DFT results

[transition-state theory on rev-vdW-DF2//r2SCAN+rVV10 (no better than guessing on published processes)] bare Si(100), with buckled dimers (p(2×2)) versus amorphous Si2N2O with 1.7 NH2, 3.4 OH and 3.4 NH per nm², initial uptake of Ge2H6 with no inhibitor, precursor at 10 Pa (remark: this method missed its lab check on sticking probabilities; first steps on ideal surfaces, not a film's selectivity; one patch of a glass that a learned potential made; the limits are for a further step that takes 1 s or no time; the slab has a lower form; this approach missed its lab check on selectivity; uptake on Si2N2O is rough): lower limit on log10 of the uptake rate on the bare Si surface normalized to that on Si2N2O at 600 °C = 8.9, log10 uptake rate ratio (bare Si/Si2N2O, 600 °C, upper bound) = 11.2